First-principles data

Crystal  Space group  Functional  Volume dependence of the magnetic moment, ∂ln m/∂ln V  Bulk modulus [GPa]
tetragonal Ba2Mn3O8Y  P4/mmm  r2SCAN+U  0.34  139
hexagonal Hf3MnSc3Te2  P-62m  r2SCAN meta-GGA  1.86  73.3
tetragonal NiTi3Zn2  P4mm  r2SCAN meta-GGA  14.0  133
orthorhombic AgBaCa2  Cmcm  r2SCAN meta-GGA  0.35  18.1
pyrochlore Cu2F6Hg2S  -  r2SCAN meta-GGA  0.04  103
ScCo2NiC  P4/mmm  r2SCAN meta-GGA  1.01  188
tetragonal CuNi4  I4/m  r2SCAN meta-GGA  0.91  206
orthorhombic AsCaCo2N  Cmcm  r2SCAN meta-GGA  2.26  111
rhombohedral Ge2MnSe4  R-3m  r2SCAN+rVV10  0.17  39.3
CuIrAsO6  P-31c  r2SCAN meta-GGA  0.00  139
VMoFe2  P4/mmm  r2SCAN meta-GGA  1.86  167
Mg2ZnRuO6  R3  r2SCAN meta-GGA  -0.03  143